PbCl2 [P63mc]
functional: GW (G0W0@PBE)
calculated smallest direct gap: 4.720 eV
observed: PbCl2 (orthorhombic, Pnma): band gap 4.86 eV (5 K, from n=1 and n=2 excitons, assumed hydrogenic, exciton series)

TaLiO3 [Pnma]
functional: DFT (PBEsol)
calculated smallest direct gap: 2.622 eV
observed: TaLiO3 (R3c): smallest direct gap 4.9 eV (298 K)